Calculated properties

At the rev-vdW-DF2 level, CH2ICH adsorbed on the W(110) surface (remark: some starts fell apart, so it may be short-lived) shows a net Bader charge of the adsorbate of -0.82 e, a work function change upon adsorption at one adsorbate per 1.14 nm² of -0.60 eV and a highest harmonic wavenumber of the adsorbate of 3008 1/cm.
According to r2SCAN + Boltzmann transport with a constant mean free path, Y3WB7 [Cmcm] (r2SCAN structure, axes a < c < b) (remark: not checked against measurements) has a transverse ordinary magnetoresistance Δρ/ρ_0 (three-axis mean, B × mean free path = 100 T·nm) of 7.1 %, a transverse ordinary magnetoresistance Δρ/ρ_0 (three-axis mean, B × mean free path = 1000 T·nm) of 190 %, an orbital Δρ/ρ (B ∥ I, three-axis average, Bℓ = 100 T nm) of 3.5 % and an orbital Δρ/ρ (B ∥ I, three-axis average, Bℓ = 1000 T nm) of 40 %.
According to RPBE//rev-vdW-DF2, CH3CCHCCH2(ads) → CH2CCHCCH2(ads) + H(ads) on NiAl(110) with mixed Al/Ni termination has an activation energy (E_a) relative to the adsorbed reactant state of 0.84 eV.
At the RPBE//PBE0-D3(BJ) level, the gas-phase reaction Al(C2H5)2Br → Al(C2H5)Br + C2H5 (remark: not checked against measurements) shows a ΔH_298K of reaction of 268.2 kJ/mol.
According to r2SCAN+rVV10, one Mn atom on free-standing monolayer 1T-ZrS2 with one S vacancy in the upper face (where it lands from above) (remark: this method missed its lab check) has a height relative to the layer mid-plane (negative below) of 2.06 angstrom.
At the CCSD(T)//ωB97X-D3(BJ) level, the gas-phase electron-impact dissociative ionization RuF2(CO)2 + e⁻ → CO⁺ + RuF2(CO) + 2e⁻ (remark: not checked against measurements; a ground state's spin is unsure) shows a thermochemical onset at 0 K of 15.30 eV.
At the transition-state theory on r2SCAN+rVV10 level, the reaction Mo(CO)6 → Mo(CO)5* + CO at a full inhibitor layer of HCOOH (bound by HCOOH + OH* → CHO2* + H2O; 4.5 per nm²) on amorphous Al2O3 surface bearing 7.2 OH groups per nm² (A = 1.11 nm², P = 10 Pa) (remark: not checked against measurements; from a constrained structure, not a true saddle; one patch of a glass that a learned potential made; the slab has a lower form; with estimated vibrations) shows a log10 of the site-normalized net reaction rate in s⁻¹ at 150 °C, with competing channels neglected of -22.0, a log10 of the site-normalized net reaction rate in s⁻¹ at 250 °C, with competing channels neglected of -17.8 and a log10 of the site-normalized net reaction rate in s⁻¹ at 350 °C, with competing channels neglected of -14.9.
At the RPBE//r2SCAN+rVV10 level, the reaction SiMe2Cl2 → SiC2H6* + Cl* + Cl* (SiMe2Cl2 = dichlorodimethylsilane) on clean (0001) surface of ruthenium (A = 1.01 nm² per cell) (remark: not checked against measurements) shows a ΔE_rxn (separated reactants → adsorbed products, surface annealed) of -1.15 eV.
At the r2SCAN on HSE06 geometries level, the C–vacancy pair in diamond cubic elemental silicon [#227] (charge -1, spin 1/2, about Cs symmetry, nucleus: Si with 4 Si at 2.36 Å, 5.91 Å from the atom with the most spin, mean of 2 alike) shows a Voronoi spin population of the atom of 0.016 electrons.
At the r2SCAN level, an In atom (bonded to 5 O; to 6 O without the defect; 2.25 Å from the defect) at an O vacancy (charge +2; the missing O was bonded to 3 In and 1 Ga; nearest metals Ga at 2.1 Å, In at 2.3 Å, In at 2.4 Å, In at 2.5 Å and Zn at 3.1 Å) in amorphous InGaZnO4 (remark: such values missed their lab check, which had only other elements; a learned potential made the glass; includes a lasting rearrangement of the glass) shows a nuclear quadrupole interaction constant C_Q(¹¹⁵In) of -178 MHz and an electric field gradient asymmetry parameter of 0.63.
According to ωB97M-V//ωB97X-D3(BJ), the gas-phase dissociative electron attachment e⁻ + CF2CFCF2 → CF2=C=CF2 + F⁻ (parent molecule: pentafluoroallyl radical) (remark: not checked against measurements) has a thermochemical onset at 0 K of -0.60 eV.
At the r2SCAN+rVV10 on r2SCAN geometries level, an extra Sn atom in hydrogenated amorphous silicon nitride (SiN:H) with 20% H (charge 0, mean over cells' lowest sites) (remark: not checked against measurements; the glass is a bond-switching model; the guest binds to a flaw of the glass in some cells) shows an E_sol (ref. bulk Sn) of 1.32 eV and a formation energy with μ_Sn set to the energy of an isolated Sn atom of -2.07 eV.
According to r2SCAN ΔSCF on r2SCAN+rVV10 geometries, a surface Cu atom (bonded to 9 Cu, and to I of the adsorbate; level with the adsorbate-free surface's top heavy atom; one of 10 alike) beside reacted SnI4 (split into I2Sn (on Cu) and 2 × I (on Cu)) on bare Cu(111) (coverage 1.14 per nm²) (remark: its lab check passed, but had no case like this; other products may be lower) has a Cu 2p3/2 core-electron binding energy (CEBE) from E_F on a scale anchored to one measured line of 932.72 eV, a copper 2p3/2 core-electron binding energy shift (ΔCEBE) from the same level in the substrate of -0.08 eV, an initial-state contribution to the substrate-referenced copper 2p3/2 binding-energy shift of -0.24 eV and a screening component of the substrate-referenced copper 2p3/2 binding-energy shift of 0.16 eV.
According to ωB97M(2)//PBE0-D3(BJ), the gas-phase reaction cyclo[C(CH2CH3)(SiH3)CHCHCHCH] → cyclo[C(SiH3)CHCHCHCH] + C2H5 has a ΔH_298K of reaction of 305.5 kJ/mol.
At the r2SCAN on HSE06 geometries level, the Au interstitial in monoclinic hafnium dioxide [#14] (charge 0, spin 1/2, about C1 symmetry, nucleus: O with 4 Hf at 2.13 to 2.33 Å, 2.95 Å from the atom with the most spin) (remark: this charge is never the stable one) shows a Voronoi spin population of the atom of 0.040 electrons.
According to PBEsol, cleavage through a sheet of Ni on Co sites in the (0001) plane of Co (cobalt metal) [#194] (Ni at the cleaved surface after relaxation, Ni areal density 4.78 nm⁻², i.e. 1 per 4 in-plane primitive cells, uncharged cell, interlayer spacing 1.98 Å at the cut) has an E_vac − E_F (of the face with Ni) of 5.10 eV.
According to ωB97X-D3(BJ), gaseous TeH(vinyl)⁺ (doublet, cation of: hydrido(vinyl)tellurium) has a zero-point energy E_ZP of 1.334 eV, a lowest normal-mode frequency (harmonic) of 250 1/cm and a highest harmonic frequency of 3260 1/cm.
According to r2SCAN on r2SCAN+rVV10 geometries, an O atom (bonded to C, and to In of the surface) of intact adsorbed acetic acid on bare InP(110) (coverage 0.68 per nm²) has an O Bader charge (ground state) of -1.26 e.
According to LAK ΔSCF on r2SCAN geometries, a Zn atom (neighbours O at 1.89 and 1.97 Å; H at 1.59 Å; nearest metal Ga at 3.01 Å; 1.59 Å from the defect) at interstitial H (charge -1; as H on metal; nearest metals Zn at 1.6 Å, In at 2.3 Å, In at 2.6 Å, Ga at 3.4 Å and In at 3.6 Å) in amorphous In-Ga-Zn-O (In:Ga:Zn = 2:2:1) (remark: not checked against measurements; a learned potential made the glass; usually not the lowest form at this charge; without the cell's charged background, about 0.2 eV higher per unit of positive charge) has a Zn 2p chemical shift in binding energy, referenced to the average of all Zn sites in the defect-free film of 0.68 eV.
At the ωB97M-V//ωB97X-D3(BJ) level, gaseous BH2I (name: iodoborane) shows a proportion of B 2p character in the extra electron's orbital in the optimised anion structure of 76 %, a proportion of I 5p character in the extra electron's orbital in the optimised anion structure of 12 %, a proportion of B 2s character in the extra electron's orbital in the optimised anion structure of 6 %, a fraction of the relaxed anion's excess-electron orbital outside the occupied free-atom shells of 6 % and a √⟨r²⟩ of the excess-electron orbital at the anion's equilibrium structure of 1.9 angstrom.
At the rev-vdW-DF2 level, AlBrCl₂* ⟶ AlCl₂* + Br* at the Al-terminated (110) facet of γ-phase TiAl (remark: this method puts whole depositions too far uphill) shows a reaction energy at infinite separation of the adsorbed species of 0.10 eV.
According to HSE06, O vacancy close to the Si(001)/SiO2 interface (1.3 Å into the amorphous SiO2 from interface 1, total charge +1, reaction: Si-H-Si → Si-Si + H on a nearby anion) (remark: one path at one site in one model; not checked against measurements) has an energy barrier from the initial state to the transition state of 2.27 eV.
According to r2SCAN+rVV10, a gain peak (mostly the antisymmetric deformation of CH3 bonded to Si) in the infrared difference spectrum (after less before, reacting groups only, field normal to the surface, 20 cm-1 line width) of the step N-H* + SiMe3Cl → N-SiMe3* + HCl on β-Si3N4(0001) with 6.0 NH2 and 6.0 NH per nm² (1.5 nm² cell) (remark: not checked against measurements; the product may have lower forms) has an increase in infrared intensity per cell (equivalent single line of the same height) of 4.6 km/mol.
According to r2SCAN+rVV10, the reaction Si-C + H2O → Si-OH + H-C of one molecule with one Si-C bond in Si32C16O48H32 model of organosilicate glass (SiCOH) in which one bridge in four is CH2 (lowest value found among bonds of this type) (remark: this method missed its lab check on reaction energies; the glass is a bond-switching model) has a ΔE_rxn (vs. free molecule + empty glass, negative = favourable) of -1.22 eV.
According to rev-vdW-DF2//r2SCAN+rVV10, the reaction Si2H6(g) → Si2H5* + H* (dissociative adsorption; Si2H5 goes to the Ge atom and H to the Si atom) at neighbouring atoms of two dimers in one row (bare Si and bare Ge) on clean Si(001)-2×1 (2.36 nm² cell) (remark: not checked against measurements; a state with two lone dangling bonds may have a lower, spin-polarized form) has a product energy referenced to the separated reactants of -1.62 eV.
According to HSE06 (relaxed in HSE06), one added water molecule (whole or as two hydroxyls) in amorphous Ga-Zn oxide (Ga:Zn = 2:1) (at a site beside a void where it rests at charge 0 as two hydroxyls, with O bonded to Ga at 1.88 Å, Ga at 1.95 Å, and O bonded to Ga at 1.83 Å, Fermi level at the conduction band minimum, against water vapour) (remark: a learned potential made the glass; not checked against measurements, and a related check on crystals missed; without dispersion; one site in one model; includes a lasting rearrangement of the glass) has a defect formation energy, q = 0 of -0.83 eV.
At the r2SCAN+rVV10 level, monoclinic ZrO2, space group P21/c, with Ge substituted on 6.25% of the cation sublattice (ε_xx = ε_yy = +2% referred to the polar phase's (111) plane, this phase's own lowest-energy orientation, one SQS realization, Zr30Ge2O64) (remark: not checked against measurements; the polar phase is strongly distorted) shows a ΔE vs. polar Pca21 film of 7.2 meV per formula unit.
At the B2GP-PLYP-D3(BJ)//ωB97X-D3(BJ) level, the gas-phase ion-pair formation e⁻ + TiCl3(acac) → TiCl2(acac)⁺ + Cl⁻ + e⁻ (acac: acetylacetonato) (remark: not checked against measurements) shows a thermochemical onset at 0 K of 6.42 eV.
At the r2SCAN-D4/SMD//B3LYP-D4 level, the aqueous cleavage of the Ge-O bond of GeH(GeH3)2-OH (a cluster model of germanium) by HF with H3O⁺ (3 extra explicit H2O, [preassociated etchant] = 1 M, associative mechanism) (remark: this method missed its lab check; the change with temperature is unreliable; rough, as its top isn't a saddle) shows a log10 k (Eyring, per bond, k in s⁻¹, 80 °C, 1 M preassociated etchant) of 8.7.
At the r2SCAN+rVV10 level, polar orthorhombic (Pca21) HfO2 with Gd on 12.5% of the cation sites, Ce on 6.25% of the cation sites and compensating vacancies on 3.12% of the O sites (stress-free, one quasi-random Hf26Gd4Ce2O62 cell) (remark: the polar phase is strongly distorted) shows an average clamped static dielectric constant of 25.2, a static dielectric constant along the long a axis at fixed strain of 21.1, a static dielectric constant along b at fixed strain of 26.3 and a static dielectric constant along the polar c axis at fixed strain of 28.0.
At the scalar-relativistic MP2 level, an isolated system of one neutral titanium atom and one neutral antimony atom (ΔE = E_pair − ΣE_atom, lowest electronic state identified) (remark: not checked against measurements) shows a pair interaction energy at an interatomic distance of 1.3 Å of 49.51 eV, a pair interaction energy at an interatomic distance of 1.4 Å of 32.88 eV, a pair interaction energy at an interatomic distance of 1.6 Å of 14.08 eV and a pair interaction energy at an interatomic distance of 2.4 Å of -0.822 eV.
According to optB88-vdW//r2SCAN+rVV10, the reaction Ru(PhEt)(Et-chd) → C16H21Ru* + H* (by C-H scission; Ru(PhEt)(Et-chd) = (1-ethyl-1,4-cyclohexadiene)(ethylbenzene)ruthenium) on Cu2O(100) with 5.6 bridging OH per nm² (a model of copper's native oxide) (1.43 nm² cell) (remark: r2SCAN+rVV10 missed its lab check on barriers; a lower path may exist; crowded by its periodic images) has an activation energy from the adsorbed state of 1.66 eV and an E_TS relative to the separated reactants of 0.42 eV.